Relaxed structures from a DFT study of Sn substituting for Al at the coincidence interface of Al-terminated θ-CuAl2(001) with TiN(001)

They can include metastable forms and reference structures, such as a clean host or a free molecule. Learned potentials proposed many of the starting structures, and made any amorphous part.

A periodic cell (Al47Cu24N32SnTi32), relaxed in r2SCAN with the first 28 atoms held:
136
Lattice="6.0007 6.0007 0 -6.0007 6.0007 0 0 0 23.5933" pbc="T T T"
N 0.002 0.001 19.098
Ti 1.493 1.511 19.114
N -2.999 3.001 19.098
N 0.002 3.002 19.076
N 3.002 3.002 19.098
Ti -4.49 4.511 19.114
Ti -1.49 4.492 19.114
Ti 1.511 4.511 19.114
N -2.999 6.002 19.076
N 0.002 6.002 19.098
N 3.002 6.002 19.076
Ti -1.508 7.493 19.114
Ti 1.493 7.511 19.114
Ti 4.493 7.493 19.114
N 0.002 9.002 19.076
Ti -1.49 10.494 19.114
Cu 0.002 0.001 21.013
Cu -2.999 3.001 21.013
Cu 3.002 3.002 21.013
Cu 0.002 6.002 21.013
Al 0.997 2.007 22.212
Al -0.994 3.996 22.212
Al -3.994 5.007 22.212
Al 2.007 5.007 22.212
Al -2.004 6.997 22.212
Al 3.997 6.997 22.212
Al 0.997 8.007 22.212
Al -0.994 9.998 22.212
Al -0.961 2.038 1.012
Al 0.947 3.953 1.001
Al -2.052 5.038 1.004
Al 3.949 5.04 1.007
Al -3.962 6.954 1.003
Al 2.041 6.954 1.007
Al -0.96 8.038 1.01
Al 0.947 9.953 1.004
Cu 2.989 2.993 2.214
Cu -0.009 5.991 2.213
Cu 2.986 8.996 2.221
Cu -0.009 11.99 2.222
Al 0.946 2.02 3.389
Al -0.983 3.956 3.393
Al -3.984 5.022 3.41
Al 2.025 5.026 3.397
Al 3.94 6.945 3.39
Al -2.052 6.954 3.385
Al 0.94 8.031 3.393
Al -0.987 9.961 3.405
Cu 2.977 2.981 4.608
Cu -0.022 5.99 4.608
Cu 5.975 5.985 4.623
Cu 2.98 8.983 4.62
Al -0.981 2.027 5.784
Al 0.904 3.916 5.755
Al -2.083 5.034 5.795
Al 3.949 5.005 5.825
Al -3.99 6.941 5.801
Al 2.017 6.95 5.782
Al -0.987 8.034 5.805
Al 0.93 9.945 5.816
Cu 2.963 2.983 7.021
Cu -0.062 5.992 7.019
Cu 5.959 5.976 7.049
Cu 2.959 8.998 7.044
Al 1.97 5.066 7.976
Al 0.901 2 8.129
Al -1.015 3.942 8.138
Al -2.097 6.914 8.145
Al 3.935 7.008 8.095
Al 0.921 8.021 8.138
Al -3.993 5.035 8.177
Al -0.933 9.867 8.189
Cu -0.031 5.994 9.539
Cu -3.037 8.859 9.501
Cu 2.954 9 9.562
Cu -0.022 11.961 9.551
Al 0.763 3.775 10.191
Sn 3.501 5.265 10.207
Al -1.204 1.84 10.681
Al -1.783 4.745 10.734
Al -4.33 7.242 10.758
Al -1.433 7.577 10.786
Al 1.37 7.594 10.79
Al 1.358 10.392 10.795
N -1.486 1.518 12.66
N -1.511 4.515 12.714
N -4.492 7.492 12.725
N 1.506 7.489 12.73
Ti 0.073 3.038 12.843
Ti 2.992 3.094 12.843
N 1.507 4.509 12.781
Ti 0.054 5.945 12.838
Ti 5.92 5.98 12.837
N -1.505 7.508 12.751
Ti 3.025 8.967 12.828
N -1.497 10.496 12.83
N 1.483 10.496 12.755
Ti 2.998 5.938 12.874
Ti -3.007 6.025 12.87
Ti -0.07 9.038 12.866
N 0 0.005 14.889
Ti -1.496 1.521 14.852
N -3 3.001 14.885
N -0.001 3.001 14.897
N 2.999 2.999 14.891
Ti -1.522 4.508 14.855
Ti 1.484 4.5 14.912
N -3.002 5.997 14.909
N -0.001 6.002 14.889
N 3.003 6.007 14.911
Ti -4.493 7.481 14.867
Ti -1.498 7.495 14.871
Ti 1.499 7.514 14.864
N 0.003 8.996 14.901
Ti -1.49 10.502 14.932
Ti 1.502 10.496 14.859
Ti -0.003 0.009 17.006
N -1.5 1.5 17.032
N 1.498 1.504 17.036
Ti -2.993 2.995 17.001
Ti 0.003 2.997 17
Ti 2.995 3.003 17.011
N -4.497 4.502 17.036
N -1.497 4.5 17.033
Ti -3 6.004 17
Ti 0.006 5.996 17.005
Ti 3.006 5.999 17.002
N -1.501 7.499 17.037
N 1.499 7.503 17.034
Ti 0 9 17.006
N 1.503 4.503 17.052
N -1.498 10.5 17.058
Cu 2.999 2.999 23.415
Cu -0.003 6.001 23.414
Cu 5.997 6 23.418
Cu 2.997 9.001 23.417

A periodic cell (Al47Cu24N32SnTi32), relaxed in r2SCAN with the first 28 atoms held:
136
Lattice="6.0007 6.0007 0 -6.0007 6.0007 0 0 0 23.5933" pbc="T T T"
N 0.002 0.001 19.098
Ti 1.493 1.511 19.114
N -2.999 3.001 19.098
N 0.002 3.002 19.076
N 3.002 3.002 19.098
Ti -4.49 4.511 19.114
Ti -1.49 4.492 19.114
Ti 1.511 4.511 19.114
N -2.999 6.002 19.076
N 0.002 6.002 19.098
N 3.002 6.002 19.076
Ti -1.508 7.493 19.114
Ti 1.493 7.511 19.114
Ti 4.493 7.493 19.114
N 0.002 9.002 19.076
Ti -1.49 10.494 19.114
Cu 0.002 0.001 21.013
Cu -2.999 3.001 21.013
Cu 3.002 3.002 21.013
Cu 0.002 6.002 21.013
Al 0.997 2.007 22.212
Al -0.994 3.996 22.212
Al -3.994 5.007 22.212
Al 2.007 5.007 22.212
Al -2.004 6.997 22.212
Al 3.997 6.997 22.212
Al 0.997 8.007 22.212
Al -0.994 9.998 22.212
Al -0.948 2.051 1.002
Al 0.96 3.964 1.01
Al -2.039 5.05 1.004
Al 3.961 5.051 1.008
Al -3.948 6.968 1.003
Al 2.051 6.965 1.007
Al -0.948 8.05 1.007
Al 0.959 9.964 1.006
Cu 0.009 0.01 2.214
Cu -2.992 3.011 2.213
Cu 0.008 6.012 2.221
Cu -2.989 9.011 2.222
Al 0.976 2.05 3.389
Al -0.954 3.982 3.394
Al -3.951 5.05 3.389
Al 2.057 5.057 3.392
Al -2.022 6.985 3.406
Al 3.973 6.975 3.394
Al 0.966 8.057 3.394
Al -0.959 9.987 3.406
Cu 0.018 0.018 4.607
Cu -2.989 3.017 4.607
Cu 3.011 3.022 4.623
Cu 0.015 6.019 4.621
Al -0.918 2.089 5.755
Al 0.969 3.978 5.784
Al 3.991 5.045 5.825
Al -2.039 5.077 5.794
Al -3.942 6.986 5.8
Al 2.05 6.982 5.781
Al -0.945 8.069 5.818
Al 0.966 9.985 5.801
Cu 0.013 0.034 7.02
Cu -2.996 3.057 7.019
Cu -0.001 6.038 7.044
Cu 3.023 3.037 7.05
Al 3.924 7.022 7.972
Al 0.995 2.092 8.129
Al -0.944 4.012 8.138
Al -3.919 5.089 8.146
Al 1.985 5.055 8.099
Al 0.972 8.072 8.138
Al -2.041 6.988 8.178
Al -0.868 9.933 8.191
Cu -3.003 3.018 9.539
Cu -5.866 6.03 9.5
Cu -0.01 6.038 9.563
Cu -2.966 9.016 9.552
Al -0.781 2.231 10.189
Sn 3.731 5.497 10.208
Al 1.154 4.198 10.682
Al -1.755 4.774 10.733
Al -4.249 7.323 10.758
Al -1.401 7.635 10.797
Al 1.396 7.621 10.791
Al 1.414 10.422 10.785
N -1.521 4.505 12.713
N 1.476 4.48 12.661
N -4.499 7.486 12.725
N 1.505 7.488 12.731
Ti -0.046 2.921 12.842
Ti 3.013 3.075 12.837
Ti 0.025 5.969 12.828
Ti 5.9 6.003 12.842
N -1.501 7.511 12.756
N 4.485 7.487 12.781
Ti 3.051 8.94 12.837
N -1.502 10.492 12.83
N 1.486 10.499 12.751
Ti -3.032 5.999 12.87
Ti 3.058 5.997 12.875
Ti -0.043 9.066 12.866
Ti -1.503 1.513 14.912
N -0.005 2.997 14.896
N 2.992 2.997 14.889
Ti -1.513 4.518 14.854
Ti 1.474 4.492 14.852
N -3.002 5.998 14.909
N -0.004 5.996 14.885
N 2.989 5.994 14.911
N 5.999 6 14.89
Ti -4.483 7.49 14.867
Ti -1.499 7.495 14.858
Ti 1.482 7.498 14.864
N 0.001 8.994 14.901
N 2.995 8.998 14.888
Ti -1.506 10.485 14.932
Ti 1.501 10.494 14.871
Ti -0.003 0.006 17.012
N 1.496 1.502 17.036
Ti 0.004 2.997 17
Ti 2.99 3.003 17.006
N -4.499 4.501 17.037
N -1.499 4.497 17.033
N 1.5 4.5 17.032
Ti -3.005 6 17
Ti 0.006 5.992 17.001
Ti 3.001 5.995 17.002
N -1.502 7.498 17.036
N 1.497 7.503 17.035
Ti 0.002 9.001 17.006
Ti 3.004 8.994 17.006
N 4.498 7.498 17.052
N -1.499 10.499 17.058
Cu 0.003 0.004 23.415
Cu -2.999 3.006 23.414
Cu 3.004 3.006 23.418
Cu 0.003 6.005 23.417

A periodic cell (Al47Cu24N32SnTi32), relaxed in r2SCAN with the first 28 atoms held:
136
Lattice="6.0007 6.0007 0 -6.0007 6.0007 0 0 0 23.5933" pbc="T T T"
N 0.002 0.001 19.098
Ti 1.493 1.511 19.114
N -2.999 3.001 19.098
N 0.002 3.002 19.076
N 3.002 3.002 19.098
Ti -4.49 4.511 19.114
Ti -1.49 4.492 19.114
Ti 1.511 4.511 19.114
N -2.999 6.002 19.076
N 0.002 6.002 19.098
N 3.002 6.002 19.076
Ti -1.508 7.493 19.114
Ti 1.493 7.511 19.114
Ti 4.493 7.493 19.114
N 0.002 9.002 19.076
Ti -1.49 10.494 19.114
Cu 0.002 0.001 21.013
Cu -2.999 3.001 21.013
Cu 3.002 3.002 21.013
Cu 0.002 6.002 21.013
Al 0.997 2.007 22.212
Al -0.994 3.996 22.212
Al -3.994 5.007 22.212
Al 2.007 5.007 22.212
Al -2.004 6.997 22.212
Al 3.997 6.997 22.212
Al 0.997 8.007 22.212
Al -0.994 9.998 22.212
Al -0.963 2.056 0.996
Al 0.941 3.966 0.995
Al -2.054 5.054 0.998
Al 3.947 5.054 0.986
Al -3.963 6.971 0.993
Al 2.038 6.968 1.006
Al -0.959 8.057 0.996
Al 0.942 9.964 0.996
Cu -0.015 0.016 2.191
Cu -3.014 3.02 2.213
Cu 2.985 3.018 2.192
Cu -0.018 6.014 2.214
Al 0.936 2.062 3.357
Al -0.987 3.99 3.412
Al -3.979 5.061 3.37
Al 2.005 5.058 3.375
Al -2.064 6.98 3.367
Al 3.942 6.995 3.37
Al 0.944 8.054 3.388
Al -0.977 9.981 3.369
Cu -0.025 0.034 4.575
Cu -3.023 3.025 4.617
Cu 2.966 3.022 4.576
Cu -0.028 6.023 4.618
Al 3.841 5.155 5.66
Al -0.979 8.043 5.74
Al 0.958 9.982 5.738
Al -0.992 2.077 5.803
Al 0.923 3.993 5.803
Al -2.055 5.048 5.822
Al -3.979 6.978 5.755
Al 1.979 7.02 5.827
Cu -0.019 0.052 6.976
Cu 2.949 3.017 6.978
Cu -0.015 6.031 7.061
Cu 2.969 9.012 7.061
Al -0.952 9.956 7.682
Al 0.93 2.066 8.099
Al -0.956 3.955 8.136
Al -3.965 5.083 8.06
Al -2.094 6.956 8.057
Al 2.053 5.063 8.156
Al 3.933 6.943 8.154
Al 0.974 8.023 8.228
Cu 0.035 0.069 9.498
Cu 2.922 2.954 9.499
Cu -2.989 3.026 9.572
Cu -0.036 5.982 9.571
Sn -0.634 9.627 10.187
Al 1.768 7.224 10.721
Al -1.437 1.534 10.781
Al 1.44 1.551 10.816
Al -1.418 4.41 10.823
Al 1.454 4.426 10.782
Al -4.194 4.79 10.766
Al -1.8 7.184 10.764
N -4.494 4.498 12.718
N 1.512 4.49 12.75
N -1.504 7.489 12.717
N 1.493 7.502 12.683
N 4.505 7.483 12.749
N 1.492 1.501 12.785
N -1.495 4.489 12.779
N 4.498 4.497 12.82
Ti 0.017 6.026 12.841
Ti 2.971 8.977 12.843
Ti 0.014 2.979 12.868
Ti 3.057 5.938 12.855
Ti -3.024 6.019 12.901
Ti -2.937 9.037 12.868
Ti -0.03 9.025 12.866
Ti -0.043 11.934 12.868
Ti -1.504 1.508 14.873
Ti 1.493 1.505 14.894
N 0 2.997 14.911
Ti -4.476 4.496 14.875
Ti -1.494 4.491 14.877
Ti 1.489 4.501 14.875
N -5.997 5.996 14.903
N -2.998 5.995 14.929
N 0.004 5.996 14.896
N 2.997 6 14.894
Ti -1.499 7.473 14.875
Ti 1.501 7.495 14.86
N -2.999 8.995 14.903
N 0.004 8.993 14.903
N 3.002 8.995 14.897
Ti -1.497 10.493 14.937
N 1.498 1.502 17.046
Ti 0.006 2.996 17.008
N -4.498 4.5 17.041
N -1.498 4.498 17.041
N 1.503 4.503 17.04
Ti -3.002 6.002 17.005
Ti 0.004 6.005 17.008
Ti 3.002 5.998 17.005
N -1.499 7.499 17.041
N 1.5 7.502 17.033
N 4.498 7.498 17.041
Ti -2.995 9.001 17.011
Ti -0.001 9.004 17.001
Ti 2.995 8.997 17.007
Ti 0 11.996 17.011
N -1.499 10.5 17.06
Cu -0.003 0.008 23.403
Cu -3.005 3.006 23.414
Cu 2.994 3.008 23.403
Cu -0.004 6.008 23.414

A slab (Al47Cu24N32SnTi32), relaxed in r2SCAN with the first 28 atoms held:
136
Lattice="6.0007 6.0007 0 -6.0007 6.0007 0 0 0 34.26" pbc="T T F"
N 0.001 3.001 12.831
N -2.999 6.002 12.831
N 3.002 6.001 12.831
N 0.001 9.002 12.831
N 0.001 0.001 12.852
Ti 1.492 1.51 12.868
N -2.999 3.001 12.852
N 3.002 3.001 12.852
Ti -4.491 4.51 12.868
Ti -1.49 4.492 12.868
Ti 1.51 4.51 12.868
N 0.001 6.001 12.852
Ti -1.508 7.493 12.868
Ti 1.492 7.511 12.868
Ti 4.493 7.492 12.868
Ti -1.49 10.493 12.868
Cu 0.001 0.001 14.768
Cu -2.999 3.001 14.768
Cu 3.002 3.001 14.768
Cu 0.001 6.001 14.768
Al 0.996 2.006 15.966
Al -0.994 3.996 15.966
Al -3.994 5.006 15.966
Al 2.007 5.006 15.966
Al -2.004 6.997 15.966
Al 3.997 6.996 15.966
Al 0.996 8.007 15.966
Al -0.994 9.997 15.966
N -1.499 1.501 6.492
N 1.501 1.501 6.494
N -4.499 4.501 6.492
N -1.498 4.501 6.493
N 1.502 4.501 6.492
N 4.502 4.501 6.494
N -1.499 7.502 6.492
N 1.501 7.502 6.494
Ti 0.001 0.001 6.656
Ti -2.999 3.001 6.655
Ti 0.001 3.001 6.654
Ti 3.002 3.001 6.656
Ti -2.999 6.002 6.654
Ti 0.001 6.001 6.655
Ti 3.002 6.001 6.654
Ti 0.001 9.002 6.654
N 0.001 0.001 8.643
N -2.999 3.001 8.643
N 0.001 3.001 8.63
N 3.002 3.001 8.643
N -2.999 6.001 8.63
N 0.001 6.001 8.643
N 3.002 6.001 8.631
N 0.001 9.002 8.631
Ti -1.5 1.501 8.662
Ti 1.501 1.502 8.662
Ti -4.498 4.502 8.662
Ti -1.499 4.5 8.661
Ti 1.502 4.502 8.662
Ti -1.499 7.501 8.662
Ti 1.502 7.502 8.662
Ti -1.499 10.501 8.662
Ti 0.001 3.001 10.745
Ti -2.999 6.002 10.745
Ti 3.002 6.001 10.745
Ti 0.002 9.002 10.744
N 1.5 1.502 10.803
Ti -2.999 3.002 10.752
Ti 3.001 3.001 10.752
N -4.498 4.503 10.803
N -1.497 4.5 10.802
N 1.503 4.503 10.803
Ti -5.999 6.001 10.752
Ti 0.001 6.001 10.752
N -1.5 7.5 10.803
N 1.5 7.503 10.803
N 4.5 7.5 10.803
N -1.497 10.5 10.803
Cu -2.998 2.999 17.17
Cu -5.997 6.001 17.174
Cu 0.003 6 17.171
Cu -2.999 9 17.173
Al -0.949 2.043 18.354
Al 0.956 3.953 18.352
Al -2.043 5.044 18.352
Al 3.964 5.038 18.353
Al -3.949 6.954 18.355
Al 2.05 6.955 18.354
Al -0.952 8.044 18.352
Al 0.956 9.957 18.353
Cu -2.995 2.999 19.561
Cu -5.996 6 19.573
Cu 0.004 5.998 19.562
Cu -2.997 8.998 19.573
Al -0.951 3.955 20.737
Al -3.954 5.034 20.737
Al 2.046 5.036 20.736
Al -2.03 6.959 20.741
Al 3.968 6.961 20.739
Al 0.97 8.033 20.746
Al -0.945 9.951 20.735
Al 0.972 2.033 20.754
Cu -2.986 2.999 21.947
Cu 0.007 5.99 21.947
Cu -5.99 5.991 21.962
Cu -2.984 8.998 21.962
Al -0.949 2.032 23.141
Al 0.975 3.953 23.143
Al -2.028 5.035 23.144
Al 2.054 6.954 23.138
Al -0.937 8.037 23.143
Al 0.968 9.942 23.145
Al 3.973 5.036 23.155
Al -3.947 6.957 23.157
Cu -2.985 2.991 24.35
Cu 0.02 5.992 24.349
Cu -2.974 8.999 24.361
Cu 0.009 11.984 24.36
Al 0.972 2.035 25.521
Al -0.923 3.932 25.498
Al -3.929 5.042 25.501
Al 2.091 5.043 25.492
Al -2.033 6.94 25.501
Al 3.966 6.924 25.492
Al 0.953 8.056 25.505
Al -0.976 9.987 25.6
Cu -5.976 5.997 26.821
Cu 0.047 5.99 26.808
Cu -2.986 8.987 26.824
Cu 3.019 8.965 26.809
Al -0.899 2.083 27.74
Al 0.924 3.905 27.737
Al 2.215 6.796 27.663
Al -3.874 6.884 27.741
Al -0.888 8.029 27.745
Al 0.979 9.899 27.742
Al -2.034 5.045 27.751
Sn 4.202 4.813 28.447

A slab (Al47Cu24N32SnTi32), relaxed in r2SCAN with the first 28 atoms held:
136
Lattice="6.0007 6.0007 0 -6.0007 6.0007 0 0 0 34.26" pbc="T T F"
N 0.001 3.001 12.831
N -2.999 6.002 12.831
N 3.002 6.001 12.831
N 0.001 9.002 12.831
N 0.001 0.001 12.852
Ti 1.492 1.51 12.868
N -2.999 3.001 12.852
N 3.002 3.001 12.852
Ti -4.491 4.51 12.868
Ti -1.49 4.492 12.868
Ti 1.51 4.51 12.868
N 0.001 6.001 12.852
Ti -1.508 7.493 12.868
Ti 1.492 7.511 12.868
Ti 4.493 7.492 12.868
Ti -1.49 10.493 12.868
Cu 0.001 0.001 14.768
Cu -2.999 3.001 14.768
Cu 3.002 3.001 14.768
Cu 0.001 6.001 14.768
Al 0.996 2.006 15.966
Al -0.994 3.996 15.966
Al -3.994 5.006 15.966
Al 2.007 5.006 15.966
Al -2.004 6.997 15.966
Al 3.997 6.996 15.966
Al 0.996 8.007 15.966
Al -0.994 9.997 15.966
Sn 4.502 4.501 4.434
N -1.499 1.523 6.531
N 1.501 1.501 6.487
N -4.476 4.501 6.53
N -1.499 4.501 6.498
N 1.479 4.501 6.53
N -1.499 7.479 6.53
N 1.501 7.501 6.482
Ti 2.956 2.959 6.586
N 4.502 4.501 6.605
Ti -5.954 6.044 6.586
Ti 2.956 6.046 6.587
Ti 0.048 8.957 6.587
Ti -2.983 3.017 6.661
Ti -0.018 3.019 6.659
Ti -2.98 5.983 6.659
Ti -0.015 5.985 6.661
N -2.999 3.001 8.645
N 0.001 3.001 8.634
N 3.004 3.003 8.621
N -2.998 6.001 8.634
N 0.002 6.002 8.644
N 3.003 6 8.611
N 6 5.999 8.621
N 0 9.003 8.61
Ti -1.498 10.502 8.601
Ti 1.501 1.501 8.678
Ti -1.498 4.5 8.678
Ti 1.539 4.498 8.663
Ti -1.503 7.539 8.663
Ti 1.502 7.502 8.68
Ti 4.506 7.463 8.663
Ti 1.464 10.506 8.663
Ti -0.008 3.01 10.744
Ti -2.989 5.991 10.744
N -1.501 1.499 10.804
N 1.5 1.502 10.803
Ti -2.992 3.009 10.753
Ti 2.994 2.994 10.764
N -4.497 4.503 10.804
N -1.497 4.5 10.809
N 1.503 4.503 10.804
Ti -5.991 6.008 10.764
Ti -0.006 5.994 10.753
Ti 2.986 6.017 10.754
N -1.501 7.5 10.804
N 1.5 7.503 10.803
Ti 0.017 8.986 10.753
N -1.497 10.5 10.789
Cu 0.001 0.001 17.173
Cu -3 3 17.176
Cu 3.001 3.002 17.173
Cu 0.002 6.001 17.176
Al -0.953 2.046 18.358
Al 0.953 3.955 18.358
Al -2.045 5.045 18.356
Al 3.96 5.041 18.357
Al -3.955 6.958 18.355
Al 2.042 6.961 18.36
Al -0.951 8.047 18.356
Al 0.952 9.956 18.356
Cu 0.001 0.001 19.566
Cu -3 3.003 19.568
Cu -0.002 6.001 19.568
Cu -3 9.001 19.567
Al 0.966 2.035 20.745
Al -0.957 3.96 20.748
Al -3.964 5.036 20.746
Al 2.034 5.038 20.744
Al -2.038 6.965 20.747
Al 3.963 6.965 20.742
Al -0.955 9.96 20.74
Al 0.962 8.038 20.758
Cu -2.997 3.003 21.955
Cu 3.003 3.002 21.954
Cu -5.999 6 21.953
Cu -0.005 5.999 21.957
Al -0.959 2.039 23.142
Al 0.964 3.963 23.145
Al 3.968 5.036 23.146
Al -2.037 5.037 23.167
Al -3.956 6.959 23.154
Al 2.042 6.959 23.154
Al -0.948 8.048 23.155
Al 0.955 9.949 23.152
Cu -2.989 9.002 24.349
Cu 0.002 11.992 24.347
Cu 0.014 6 24.361
Cu 3.004 8.989 24.358
Al 0.939 2.061 25.499
Al -0.958 3.959 25.534
Al -3.95 5.046 25.505
Al 2.074 5.043 25.488
Al 3.964 6.928 25.482
Al -2.043 6.956 25.506
Al 0.936 8.067 25.529
Al -1.012 10.014 25.618
Cu 0.014 0.033 26.79
Cu 2.964 2.991 26.791
Cu 0.016 6.027 26.83
Cu 2.976 8.994 26.824
Al 2.281 6.733 27.664
Al -0.94 2.077 27.772
Al 0.91 3.924 27.765
Al -2.072 5.078 27.782
Al -3.934 6.936 27.786
Al -0.947 8.105 27.762
Al 0.894 9.942 27.757
